NiIr2W (space group No. 123) by PET-OMat-S (machine-learned potential) -> single-crystal elastic constant C44 131.9 GPa, Poisson's ratio (Hill) 0.314, longitudinal wave speed cL in a polycrystal 5.014 km/s, isotropic aggregate VS 2.610 km/s, ΘD (elastic) 360.5 K
PbMn3 (space group No. 221) by HISS (remark: not the ground state) -> single-crystal elastic constant C44 23.31 GPa, highest spin magnetic moment among all atomic sites 4.629 μB, Poisson's ratio (Hill) 0.267
Al8Ta3Y (space group No. 160) by MACE-MPA-0 (machine-learned potential) -> single-crystal elastic constant C44 81.99 GPa, Poisson's ratio (Hill) 0.275, longitudinal wave speed cL in a polycrystal 6.155 km/s, isotropic aggregate VS 3.427 km/s, ΘD (elastic) 444.2 K
Bi2CoO6 (space group No. 162) by HSE06 hybrid DFT -> single-crystal elastic constant C44 44.40 GPa, highest spin magnetic moment among all atomic sites 2.756 μB, Poisson's ratio (Hill) 0.332, longitudinal wave speed cL in a polycrystal 4.666 km/s, isotropic aggregate VS 2.340 km/s, ΘD (elastic) 335.0 K
PbB2S4 (space group No. 97) by PET-OMAD-S (machine-learned potential) -> single-crystal elastic constant C44 23.12 GPa, maximum phonon frequency at Γ (simulation cell) 777.4 cm⁻¹, Poisson's ratio (Hill) 0.279, longitudinal wave speed cL in a polycrystal 4.421 km/s, isotropic aggregate VS 2.447 km/s, ΘD (elastic) 306.1 K
Al2Zn2Ca (space group No. 129) by PET-OMat-S (machine-learned potential) -> single-crystal elastic constant C44 30.37 GPa, Poisson's ratio (Hill) 0.312, longitudinal wave speed cL in a polycrystal 4.872 km/s, isotropic aggregate VS 2.545 km/s, ΘD (elastic) 313.8 K
Zn2Cd2S3Te (space group No. 156) by DFT (PBEsol) -> single-crystal elastic constant C44 16.57 GPa, Poisson's ratio (Hill) 0.348, longitudinal wave speed cL in a polycrystal 4.098 km/s, isotropic aggregate VS 1.980 km/s, ΘD (elastic) 229.9 K
HfSeH2 (space group No. 160) by DFT (PBEsol) -> single-crystal elastic constant C44 57.68 GPa, Poisson's ratio (Hill) 0.228, longitudinal wave speed cL in a polycrystal 4.879 km/s, isotropic aggregate VS 2.897 km/s, ΘD (elastic) 422.3 K
LiTl4F5 (space group I4/m) by SevenNet-0+D3(BJ) (machine-learned potential) -> single-crystal elastic constant C44 11.22 GPa, Poisson's ratio (Hill) 0.299, longitudinal wave speed cL in a polycrystal 1.938 km/s, isotropic aggregate VS 1.037 km/s, ΘD (elastic) 131.2 K
TlKTe2 (space group No. 140) by BEEF-vdW -> single-crystal elastic constant C44 6.43 GPa, Poisson's ratio (Hill) 0.272, longitudinal wave speed cL in a polycrystal 2.226 km/s, isotropic aggregate VS 1.245 km/s, ΘD (elastic) 123.1 K
ZrYP2 (space group No. 166) by PET-OMAD-S (machine-learned potential) -> single-crystal elastic constant C44 99.84 GPa, Poisson's ratio (Hill) 0.259, longitudinal wave speed cL in a polycrystal 6.334 km/s, isotropic aggregate VS 3.612 km/s, ΘD (elastic) 442.7 K
AlIn6N7 (space group No. 160) by PET-OMat-S (machine-learned potential) -> single-crystal elastic constant C44 51.40 GPa, Poisson's ratio (Hill) 0.298, empirically estimated Vickers hardness 8.874 GPa, longitudinal wave speed cL in a polycrystal 5.690 km/s, isotropic aggregate VS 3.051 km/s, ΘD (elastic) 408.7 K
Cs2MgPbCl6 (space group Fm-3m) by DFT (PBEsol) -> single-crystal elastic constant C44 9.46 GPa, Poisson's ratio (Hill) 0.303, longitudinal wave speed cL in a polycrystal 3.497 km/s, isotropic aggregate VS 1.859 km/s, ΘD (elastic) 199.2 K
Cu8Ag (space group No. 139) by EAM (force field) -> single-crystal elastic constant C44 72.08 GPa, Poisson's ratio (Hill) 0.348, longitudinal wave speed cL in a polycrystal 4.742 km/s, isotropic aggregate VS 2.287 km/s, ΘD (elastic) 330.0 K
Hg4S3Se (space group No. 156) by DFT (PBEsol) -> single-crystal elastic constant C44 12.82 GPa, Poisson's ratio (Hill) 0.378, longitudinal wave speed cL in a polycrystal 3.178 km/s, isotropic aggregate VS 1.410 km/s, ΘD (elastic) 159.1 K
CdHgSSe (space group No. 186) by DFT (PBEsol) -> single-crystal elastic constant C44 12.99 GPa, Poisson's ratio (Hill) 0.374, longitudinal wave speed cL in a polycrystal 3.390 km/s, isotropic aggregate VS 1.522 km/s, ΘD (elastic) 171.0 K